Computed values

hybrid DFT (HSE06) predicts that CuLaAl2 [F-43m] (remark: doubtful: it includes the strain energy of another functional's geometry) has an enthalpy of formation of -0.3 eV per atom.